Simulation summary

Ba3Sr2Ti5O15 [C2/m] by r2SCAN+D4 → formation energy -3.5 eV/atom